Calculated properties

HSE06 predicts that a Zn–Ca defect pair (Zn_Ga–Ca_Ga) in wurtzite gallium mononitride (space group #186) (charge -1, spin 1/2, about Cs symmetry, nucleus: Ga with 4 N at 1.92 to 1.94 Å, 1.92 Å from the atom with the most spin, mean of 2 alike) (remark: the isotropic part lacks core polarization) has an isotropic ⁶⁹Ga hyperfine coupling a of -97.4 MHz and an axial ⁶⁹Ga hyperfine coupling b (A∥ = a + 2b) of 1.01 MHz.

r²SCAN on HSE06 geometries gives an In–Ca defect pair (In_Ga–Ca_Ga) in beta-gallium sesquioxide (space group #12) (charge 0, spin 1/2, on the Ga site with 6 O at a mean 2.00 Å and the Ga site with 6 O at a mean 2.00 Å, about C1 symmetry, nucleus: Ga with 4 O at 1.81 to 1.90 Å, 1.9 Å from the atom with the most spin) (remark: the isotropic part lacks core polarization; in a test radical the isotropic part was over 25% off the all-electron value) an isotropic ⁶⁹Ga hyperfine coupling a of -75.2 MHz and an axial ⁶⁹Ga hyperfine coupling b (A∥ = a + 2b) of 1.60 MHz.